{"compound": "alpha-quartz silicon(IV) oxide", "system": "O-site N adjacent to Si-site Zr (N_{O}–Zr_{Si}), charge +1, C1 symmetry", "method": "RPBE at r2SCAN's lattice", "remark": "the structure may be metastable in r2SCAN", "N–O bond length at the defect [angstrom]": 1.480}
{"compound": "monoclinic hafnium(IV) oxide", "space_group": "P2_1/c", "system": "O-site N adjacent to Hf-site Sr (N_{O}–Sr_{Hf}), charge +2, at a 3-fold site of O, C1 symmetry", "method": "PBEsol at r2SCAN's lattice", "shortest N–O bond length at the defect (96-site supercell, single k-point) [angstrom]": 1.334}
{"compound": "monoclinic indium gallium zinc oxide (InGaZnO4)", "space_group": "P2/m", "system": "N interstitial (N_{i}), Ga and Zn ordered in rows, charge 0, C1 but nearly Cs symmetry", "method": "RPBE at r2SCAN's lattice", "N–O bond length at the defect [angstrom]": 1.352}